Simulation summary

When Fe2PtNi6 (space group C2/m) is calculated with MACE-MPA-0 (machine-learned potential), the Hill-averaged shear modulus G$_H$ is 94.48 GPa, the VRH Young's modulus is 246.3 GPa, the Hill-averaged Poisson ratio is 0.303, the speed of sound (longitudinal, polycrystalline) is 5.694 km/s, the polycrystalline transverse sound velocity is 3.024 km/s and the Debye temperature from elastic wave velocities is 442.3 K.
When Cl incorporated on the Te sublattice in kotulskite (palladium monotelluride) (substitution level 1/16) is calculated with optB88-vdW, the N(E) within ~0.4 eV of E$_F$ is 0.543 states/eV per atom.
When a neutral Y vacancy (next to 5 Se and 1 Zn) in ZnY$_4$Se$_3$ (space group I4/mmm) (relative to the pure elements, supercell of 32 atoms) is calculated with HSE06 hybrid DFT (remark: doubtful: it includes the strain energy of another functional's geometry), the ΔE$_f$ is 2.13 eV.
When Ag5Cu (space group Amm2) is calculated with DFT-LDA (remark: doubtful: it includes the strain energy of another functional's geometry), the ΔH$_f$ is 0.09 eV per atom.
We ran r2SCAN meta-GGA on the (10$\bar{1}$0) surface of MgSr$_5$ (space group P$\bar{6}$2m) (film thickness 18.2 Å) and found that its calculated E$_{gap}$ is 0.00 eV.
We ran DFT (PBEsol) on the (110) surface of Sn$_4$AuSb (space group C2/c) (film thickness 11.4 Å) and found that its surface energy per unit area is 0.38 J m⁻².
When Ni$_2$Pt$_2$CoMn (space group P2/m) is calculated with DFT (PBEsol), the bulk modulus B is 206 GPa.
We ran MACE-MPA-0 (machine-learned potential) on Ta5Mo3 (space group P4/mmm) (remark: without LO-TO splitting) and found that its ω$_{max}$(Γ) is 219 1/cm.
When Ga incorporated on the Al sublattice (8-fold site) in Al$_4$RhIr$_2$Ti (space group R$\bar{3}$m) (substitution level 1/16) is calculated with r²SCAN+D3(BJ) (remark: not the ground state), the substitution energy is 0.56 eV.
When AlHg$_2$LiSe$_4$ (space group I$\bar{4}$) is calculated with DFT (PBEsol), the calculated largest spacing between adjacent energy levels near the Fermi level is 0.948 eV and the calculated energy separation between the highest filled and lowest empty states is 0.948 eV.
We ran SevenNet-0 (machine-learned potential) on Zn substituting for Al in Co3PtAl4 (space group P4/mmm) (1 in 16) and found that its substitution energy is 1.13 eV.
When Pt$_2$RhTi$_3$ (space group P4/mmm) is calculated with HISS, the N(E) within ~0.2 eV of E$_F$ is 0.633 states/eV per atom.
When a neutral As vacancy (site 2 of 3) in AlGaAsSb (space group P1) (36-atom host supercell) is calculated with HSE06 hybrid DFT, the calculated largest spacing between adjacent energy levels near the Fermi level is 0.369 eV and the calculated energy separation between the highest filled and lowest empty states is 0.000 eV.
When magnesium tantalate (space group C2/m) is calculated with rSCAN, the ΔH$_f$ is -3.09 eV per atom.
We ran HISS on Sr2FeRuO6 (space group Fm-3m) and found that its calculated E$_{gap}$ is 2.31 eV.
We ran r2SCAN meta-GGA on Sn incorporated on the Ta sublattice in MoNb$_2$TaC$_2$ (space group P3m1) (substitution level 1/4) and found that its substitution energy is 3.16 eV.